Computed values

SrTe2 (I4/mcm) by hybrid DFT (HSE06) => computed energy gap 0.89 eV
AcI<sub>3</sub> (P6<sub>3</sub>/mmc) by r2SCAN+rVV10 => magnetic moment 0.00 Bohr magnetons per atom